formula & symmetry & system & functional & remark & result \\
\hline
tetragonal TiZr2HfO8 & P-42m & substitutional Y impurity at the Zr site, 1 out of 4 & PBEsol & - & lattice parameter along the a axis 5.108 Å; unit-cell edge length c 5.055 Å; average distance from the dopant site to its 8 nearest neighbors 2.323 Å; atomic volume change ΔΩ/Ω0 2.882 % \\
monoclinic MoW3S6Se2 & Cm & - & PBE+D3(BJ) & - & lattice parameter along the a axis 12.37 Å; unit-cell parameter b 3.187 Å; unit-cell edge length c 11.03 Å; D_calc 7.699 g/cm^3; mean nearest-neighbour (NN) spacing 2.424 Å; angle between the a and c axes of the conventional cell 98.41 degrees \\
orthorhombic Ba2Ge & Pnma & substitutional Ga impurity at the Ge site, 1 out of 8 & PBEsol & - & lattice parameter along the a axis 8.349 Å; unit-cell parameter b 5.326 Å; unit-cell edge length c 10.10 Å; average distance from the dopant site to its 9 nearest neighbors 3.560 Å; atomic volume change ΔΩ/Ω0 0.166 % \\
rhombohedral RuMnO3 & R3c & - & PBE & - & lattice parameter along the a axis 5.007 Å; unit-cell edge length c 14.28 Å; D_calc 6.553 g/cm^3; mean nearest-neighbour (NN) spacing 1.962 Å; average distance d_avg from Mn to the 6 nearest atoms 2.027 Å \\
Sr2InTaO6 & P4/mmm & - & PBE & - & lattice parameter along the a axis 4.112 Å; unit-cell edge length c 8.379 Å; D_calc 6.645 g/cm^3; mean nearest-neighbour (NN) spacing 2.167 Å; average distance d_avg from Sr to the 12 nearest atoms 2.937 Å \\
trigonal V2Nb2TaN5 & P3m1 & substitutional Cr impurity at the vanadium site (site 2 of 2), dopant: Cr, 25% & PBEsol & doubtful & lattice parameter along the a axis 2.859 Å; unit-cell edge length c 13.79 Å; average distance from the dopant site to its 6 nearest neighbors 2.078 Å; atomic volume change ΔΩ/Ω0 -0.401 % \\
orthorhombic Ga5In2P7 & Imm2 & substitutional Cd impurity at the In site, 1 out of 4 & PBEsol & - & lattice parameter along the a axis 3.873 Å; unit-cell parameter b 27.71 Å; unit-cell edge length c 5.587 Å; average distance from the dopant site to its 4 nearest neighbors 2.509 Å; atomic volume change ΔΩ/Ω0 -0.450 % \\
Au2PTe3I2 & Pm & Se substituting for Te (site 3 of 3), under -1% of biaxial strain in the (001) plane (on the ordered crystal's own axes), 8.33% Se & PBE & - & lattice parameter along the a axis 4.537 Å; unit-cell parameter b 4.027 Å; unit-cell edge length c 13.20 Å; average distance from the dopant site to its 3 nearest neighbors 2.580 Å; atomic volume change ΔΩ/Ω0 -0.828 % \\